[r2SCAN+rVV10] Y4CuTeSe2 in P2/m, No. 10: energy of formation = -1.4 eV per atom
[r2SCAN+rVV10] Rb2TiTeSe2 in Cmcm, No. 63: energy of formation = -1.4 eV per atom
[r2SCAN] Ru2InSn in Fm-3m, No. 225: energy of formation = -0.1 eV per atom
[r2SCAN+rVV10] C10H8CaO11Zn in P2/c: energy of formation = -1.0 eV per atom
[r2SCAN+rVV10] scheelite-type NH4ReO4: energy of formation = -1.2 eV per atom [expt.: formation enthalpy = -945.6 kJ/mol (298 K)]
[r2SCAN+rVV10] C28H24N8O10Zn in P-1, No. 2: energy of formation = -0.4 eV per atom
[r2SCAN] Sc3MgGa12 in P4/mmm, No. 123: energy of formation = -0.4 eV per atom
[r2SCAN] Sc3C2F in Immm, No. 71: energy of formation = -1.6 eV per atom
[r2SCAN+U+rVV10] KCu4Cl7 in Pmn21: energy of formation = -1.0 eV per atom
[r2SCAN] V2Fe3 in I4/mmm: energy of formation = -0.1 eV per atom
[r2SCAN] LaCo5 in Cmmm: energy of formation = 0.0 eV per atom
[r2SCAN] Ag2Cd3(P2O7)2 in P-1, No. 2: energy of formation = -1.9 eV per atom
[r2SCAN] K2CdTl3 in Cm, No. 8: energy of formation = -0.2 eV per atom
[r2SCAN] Ba2ThTcO6 in Fm-3m, No. 225: energy of formation = -3.0 eV per atom
[r2SCAN] Li4DyHo3S8 in R-3m: energy of formation = -2.1 eV per atom
[r2SCAN] NaTlSnF6 in P312, No. 149: energy of formation = -2.7 eV per atom
[r2SCAN] ErCo9Si2 in I41/amd, No. 141: energy of formation = -0.2 eV per atom
[r2SCAN+rVV10] Ba2BiBr in R-3m: energy of formation = -1.7 eV per atom
[r2SCAN+rVV10] TlAuSnS3 in P21/m, No. 11: energy of formation = -0.4 eV per atom
[r2SCAN] Sr2YNbO6 in Fm-3m: energy of formation = -3.3 eV per atom
[r2SCAN] BaMg in Imma, No. 74: energy of formation = 0.0 eV per atom
[r2SCAN] TlBa2NbO6 in I4/m, No. 87: energy of formation = -2.6 eV per atom
[r2SCAN] CoCr2Te4 in C2/m, No. 12: energy of formation = -0.3 eV per atom
[r2SCAN] MgZnIn in P63/mmc, No. 194: energy of formation = 0.0 eV per atom